With PET-OMat-S (machine-learned potential), we obtain for Zr2GaSeS3 (space group C2/m) an E_form of -1.26 eV/atom.